Computed values

Q: What does LAK on r2SCAN geometries give for an O atom (bonded to 2 Ga and 1 Zn; 3.08 Å from the defect) at interstitial H (charge -1; as a hydroxyl; nearest metals Zn at 2.3 Å, Ga at 2.3 Å, In at 2.6 Å, In at 2.8 Å and In at 2.8 Å) in InGaZnO₄ (amorphous, low density, 4.75 g/cm³) (remark: such values missed their lab check; a learned potential made the glass; it may ionize in a larger cell; metals trap two of the electrons, and in HSE06 such forms are almost never as stable as charge +1; includes a lasting rearrangement of the glass)?
A: The quadrupole coupling C_Q of ¹⁷O is 5.73 MHz.

Task: estimate the PBEsol ΔSCF on r2SCAN+rVV10 geometries result for an F atom (bonded to Si of the surface; accepting an H bond from O) of reacted XeF2 (split into FXe (on O) and F (on Si)) on amorphous SiO₂ with a surface OH density of 4.1 nm⁻² (coverage 0.69 per nm²) (remark: not checked against measurements; one small patch, and a learned potential made the glass; the surface is metastable, as it has a lower form; other products may be lower).
Answer: core-level F 1s binding-energy shift (relative to F bonded to Xe in gaseous XeF2) 1.52 eV

Q: What does HSE06 on r2SCAN geometries give for a Zn atom (bonded to 5 O; 3.81 Å from the defect) at an O vacancy (charge +2; the missing O was bonded to 2 In and 2 Zn; nearest metals In at 2.4 Å, Zn at 2.7 Å, In at 2.8 Å, Zn at 3.2 Å and In at 3.6 Å) in In-Ga-Zn oxide (amorphous, 2:1:2 metal atomic ratio) (remark: such values missed their lab check; a learned potential made the glass; includes a lasting rearrangement of the glass)?
A: The quadrupole coupling C_Q of ⁶⁷Zn is -18.8 MHz.

Q: What does HSE06 give for the V_Si–V_Si pair in Si (net spin 0 μB at charge 0 and 1 μB at charge -1) (remark: may be a broken-symmetry spin state; the spin is unsure; such values missed their lab check)?
A: The emission width at 0 K (electron capture at charge 0) is 0.09 eV and the emission width at 0 K (hole capture at charge -1) is 0.12 eV.

Q: What does RPBE//rev-vdW-DF2 give for CH₃I(ad) → CH₃(ad) + I(ad) on β-Mo₂N(001) (Mo/N-terminated) (remark: not checked against measurements)?
A: The reaction energy (each species adsorbed separately) is -1.66 eV.

Q: What does B2GP-PLYP-D3(BJ)//ωB97X-D3(BJ) give for the MoClBr⁻ + O dissociation channel of electron attachment to an isolated MoOClBr molecule (remark: not checked against measurements)?
A: The thermochemical threshold energy at 0 K is 4.43 eV.

Q: What does optB88-vdW//r2SCAN+rVV10 give for bis(cyclopentadienyl)dimethylhafnium adsorbed on a full inhibitor layer of acetic acid (bound by AcOH + NH2* → C2H3O2* + NH3; 4.3 per nm²) on a-Si₃N₄ with 4.3 NH₂/nm² and 4.3 NH/nm² (1.16 nm² cell) (remark: not checked against measurements; one patch of a glass that a learned potential made; the slab has a lower form)?
A: The molecular adsorption energy (negative if bound) is -1.08 eV.

Task: estimate the LAK on r2SCAN geometries result for an In atom (bonded to 5 O; 3.15 Å from the defect) at an O vacancy holding two H (charge 0; as two H on metals; the missing O was bonded to 2 In and 1 Ga; nearest metals Ga at 1.9 Å, In at 2.1 Å, In at 2.2 Å, Ga at 3.6 Å and In at 3.7 Å) in amorphous InGaO_x (In/Ga = 1/1) (remark: such values missed their lab check, which had only other elements; a learned potential made the glass).
Answer: quadrupole coupling C_Q of ¹¹⁵In -232 MHz

Task: estimate the LAK on r2SCAN geometries result for a Zn atom (bonded to 4 O; to 5 O without the defect; 2.49 Å from the defect) at an O vacancy holding one H (charge +1; as H on metal; the missing O was bonded to 3 In and 1 Zn; nearest metals In at 2.0 Å, Zn at 2.5 Å, In at 2.6 Å, In at 2.8 Å and In at 3.0 Å) in amorphous InZnO_x (In/Zn = 5/1) (remark: such values missed their lab check; a learned potential made the glass).
Answer: quadrupole coupling C_Q of ⁶⁷Zn 36.9 MHz

Q: What does r2SCAN+rVV10//rev-vdW-DF2 give for Al(CH3)3 adsorbed on Mo(321) (remark: the same calculation in rev-vdW-DF2 missed its lab check on binding energies; some starts fell apart, so it may be short-lived)?
A: The harmonic free energy of adsorption at 10 Pa (200 °C) is -1.47 eV, the harmonic free energy of adsorption at 10 Pa (300 °C) is -1.19 eV and the harmonic free energy of adsorption at 10 Pa (400 °C) is -0.91 eV.

Task: estimate the harmonic transition-state theory on r2SCAN+rVV10//rev-vdW-DF2 result for loss of one H atom from adsorbed CH₃CHCH₂ to the surface, forming CH₂CHCH₂* and H*, on Si-terminated CoSi₂(111) (remark: the same calculation in rev-vdW-DF2 missed its lab check on barriers).
Answer: log10 of the forward rate constant in s⁻¹ (200 °C) 6.1, log10 of the forward rate constant in s⁻¹ (300 °C) 7.4, log10 of the forward rate constant in s⁻¹ (400 °C) 8.3, log10 of the backward rate constant in s⁻¹ (300 °C, per site at unit coverages) 4.9 and log10 of the reaction probability per collision from the gas (300 °C) -2.3

Q: What does r2SCAN+rVV10 give for rutile TiO2 with 2 Y for Ti and 2 interstitial Li in 8 formula units (lowest arrangement found, stress-free, space group Ima2, the ideal rutile cell's axes a ≤ b) (remark: this method missed its lab check; functionals disagree on how polar it is; the cell is polar, so this may be a frozen ferroelectric's response; undoped rutile TiO2 comes out much too soft)?
A: The soft-mode frequency along a is 99 cm-1, the soft-mode frequency along b is 99 cm-1, the soft-mode frequency along c is 115 cm-1, the soft-mode share of the ionic permittivity along a is 0.10, the soft-mode share of the ionic permittivity along b is 0.10 and the soft-mode share of the ionic permittivity along c is 0.38.

Q: What does harmonic transition-state theory on r2SCAN+rVV10//rev-vdW-DF2 give for the reaction Ti(CH3CH(CH3)O)4* → Ti(CH3CH(CH3)O)3* + CH3CH(CH3)O* on Si-terminated C54-TiSi2(111) (remark: the same calculation in rev-vdW-DF2 missed its lab check on barriers)?
A: The log10 of the forward rate constant in s⁻¹ (200 °C) is -1.7, the log10 of the forward rate constant in s⁻¹ (300 °C) is 0.9, the log10 of the forward rate constant in s⁻¹ (400 °C) is 2.7, the log10 of the backward rate constant in s⁻¹ (300 °C, per site at unit coverages) is -1.8 and the log10 of the reaction probability per collision from the gas (300 °C) is -3.4.

Task: estimate the HSE06 (relaxed in HSE06) result for interstitial O in amorphous In-Ga-Zn oxide (In:Ga:Zn = 1:2:1) (at a site where it rests at charge 0 as a peroxide ion, with O bonded to Zn at 2.00 Å, Zn at 2.03 Å, Zn at 2.14 Å, and O bonded to Ga at 2.03 Å, Fermi level at the conduction band minimum, against ½O2) (remark: a learned potential made the glass; not checked against measurements, and a related check on crystals missed; one site in one model).
Answer: formation energy (charge 0) 0.89 eV, formation energy (charge -1) 0.50 eV and formation energy (charge -2) -1.26 eV

Task: estimate the rev-vdW-DF2 result for adsorbed CH₂CHCH₂ on the (0001) surface of ruthenium (1.02 nm² cell).
Answer: work function (1.0 per nm²) 4.55 eV, mean Bader charge per adsorbate (1.0 per nm²) -0.41 e, work function (2.0 per nm²) 4.20 eV, mean Bader charge per adsorbate (2.0 per nm²) -0.37 e, work function (2.9 per nm²) 3.92 eV and mean Bader charge per adsorbate (2.9 per nm²) -0.39 e

Q: What does HSE06 ΔSCF on r2SCAN+rVV10 geometries give for a surface Hf atom (bonded to 6 O, and to C of the adsorbate; 1.4 Å below the adsorbate-free surface's top heavy atom) beside intact adsorbed Ru(EtCp)2 on bare (1̄11) surface of monoclinic HfO₂ (coverage 0.76 per nm²) (remark: its lab check passed, but had no case like this; its calibration, in a metal, may not carry over; less sure for a transition metal in a compound)?
A: The core-level Hf 4f7/2 binding energy (from the vacuum level of the adsorbate-free surface, calibrated to one measured line) is 21.64 eV.